r2SCAN+rVV10 predicts that KCuSb2TeSe3 (#63) has a shear modulus of 14.5 GPa and a Young's modulus of 39 GPa.
r2SCAN+rVV10 gives CsBeF3 (Pnma) a density of 3.78 g/cm³, an energy above competing phases of 5 meV/atom and a cohesive energy of 4.88 eV/atom.
r2SCAN+rVV10 predicts that Eu(OH)Cl·2H2O (P21) has a density of 3.47 g/cm³, an energy above competing phases of 53 meV/atom and a cohesive energy of 3.92 eV/atom.
DFT-HSE06 gives Sr2MgP2 (#62) a calculated band gap of 1.92 eV.